V2WMoS8 (space group P-6m2), neutral Mo-on-V antisite, 36-atom cell, from the pure elements by SevenNet-0 (machine-learned potential) (remark: doubtful: it includes the strain energy of another functional's geometry) -> formation energy -0.09 eV
rhombohedral Cu2Ti3CrS8 (space group No. 166), neutral Cr_Ti, 28-atom supercell, referenced to the pure elements by HSE06 (remark: not the ground state; doubtful: it includes the strain energy of another functional's geometry) -> formation energy 1.21 eV
trigonal Pb2SnSe2Te (space group No. 156), neutral V_Se (next to 3 Pb and 3 Sn), 24-atom supercell, referenced to the pure elements by HSE06 -> formation energy 2.29 eV
rhombohedral Zr2AuAl3 (space group No. 166), neutral V_Al, 48-atom supercell, referenced to the pure elements by PET-OMAD-S (machine-learned potential) -> formation energy 2.33 eV
hexagonal Ni2Cu3Al3 (space group No. 189), neutral C_i, 24-atom supercell, referenced to the pure elements by LDA (remark: doubtful: it includes the strain energy of another functional's geometry) -> formation energy 1.99 eV
cubic TiV3 (space group No. 225), neutral Vac_V (next to 4 Ti and 4 V), supercell of 32 atoms, under vanadium-rich conditions by SCAN (remark: doubtful: it includes the strain energy of another functional's geometry) -> formation energy 1.09 eV
trigonal ordered Cd0.5Hg0.5Te (space group No. 152), neutral Cu_i, 36-atom supercell, referenced to the pure elements by r2SCAN -> formation energy 1.30 eV
InGaSSe (space group C2/m), neutral O interstitial, 24-atom cell, from the pure elements by r2SCAN+D3(BJ)-ATM -> formation energy -1.16 eV
monoclinic ordered Ge0.5625Si0.4375 (space group No. 8), neutral V_Si (site 1 of 7), supercell of 48 atoms, under silicon-rich conditions by rSCAN (remark: doubtful: it includes the strain energy of another functional's geometry) -> formation energy 3.09 eV
monoclinic Y5ScPt6 (space group No. 12), neutral V_Y (next to 8 Pt, 2 Sc and 4 Y), 24-atom supercell, referenced to the pure elements by r2SCAN+SOC (remark: doubtful: it includes the strain energy of another functional's geometry) -> formation energy 2.17 eV
hexagonal BaIrGa2 (space group No. 194), neutral H_i, 32-atom supercell, referenced to the pure elements by HSE06 (remark: doubtful: it includes the strain energy of another functional's geometry) -> formation energy -0.62 eV
triclinic CaPt5Sb (space group No. 2), neutral Ca_Pt (12-fold site), 42-atom supercell, referenced to the pure elements by PBEsol -> formation energy -2.08 eV
trigonal K2BaMnV2O8 (space group No. 164), neutral Vac_O (2-fold site), 28-atom supercell, referenced to the pure elements by vdW-DF (remark: doubtful: it includes the strain energy of another functional's geometry) -> formation energy 5.57 eV
tetragonal NbMoNi2Al4 (space group No. 115), neutral Ni_Al (next to 4 Al, 4 Nb and 4 Ni), 32-atom supercell, referenced to the pure elements by MACE-MPA-0 (machine-learned potential) -> formation energy 0.40 eV
Ba3ScZr2O9 (space group P-3m1), neutral O vacancy (next to 1 Sc and 1 Zr), 30-atom cell, from the pure elements by LDA (remark: doubtful: it includes the strain energy of another functional's geometry) -> formation energy 1.05 eV
tetragonal BaAgAlGe2 (space group No. 119), neutral Al_Ag, 25-atom supercell, referenced to the pure elements by SCAN (remark: doubtful: it includes the strain energy of another functional's geometry) -> formation energy 0.19 eV
monoclinic Cd2Hg2S3Te (space group No. 6), neutral Te_S (site 2 of 3), 32-atom supercell, referenced to the pure elements by AM05 (remark: doubtful: it includes the strain energy of another functional's geometry) -> formation energy 0.18 eV
monoclinic ordered In0.8Al0.2N (space group No. 8), neutral V_In (site 2 of 4), 30-atom supercell, referenced to the pure elements by HSE06 (remark: doubtful: it includes the strain energy of another functional's geometry) -> formation energy 6.47 eV
ScGa2AlN4 (space group Cmmm), neutral Al vacancy, 32-atom cell, from the pure elements by r2SCAN+D3(BJ)-ATM -> formation energy 9.04 eV
triclinic Ga6Al2N5As3 (space group No. 1), neutral V_Al (next to 2 N), 32-atom supercell, referenced to the pure elements by HSE06 (remark: doubtful: it includes the strain energy of another functional's geometry) -> formation energy 2.64 eV
tetragonal Mg3Pd12Al (space group No. 123), neutral V_Pd (site 5 of 5), 32-atom supercell, referenced to the pure elements by r2SCAN -> formation energy 1.13 eV
orthorhombic CdZn3S3Se (space group No. 28), neutral V_Se, 32-atom supercell, referenced to the pure elements by PBEsol -> formation energy 2.94 eV
tetragonal YNiZnSi2 (space group No. 119), neutral Zn_i, 25-atom supercell, referenced to the pure elements by PET-OMat-S (machine-learned potential) -> formation energy 3.03 eV
tetragonal ordered Ta0.125Nb0.875 (space group No. 139), neutral Ta_Nb (site 1 of 3), supercell of 32 atoms, under tantalum-rich conditions by PBEsol -> formation energy -0.01 eV